{"formula": "Heusler Co2MnSb", "case": "(110) surface plane, Co2MnSb termination above Co2MnSb", "xc": "r2SCAN", "workfunction [eV]": 4.36}
{"formula": "wurtzite aluminium nitride", "sg": "P63mc, hexagonal", "case": "sulfur-nitrogen pair (S_N–N_i)", "xc": "r2SCAN", "remark": "the host may rearrange around S_N–N_i(+2)", "pair binding energy (S_N⁺ + N_i⁺ → (S_N-N_i)²⁺, positive means attraction) [eV]": -1.37}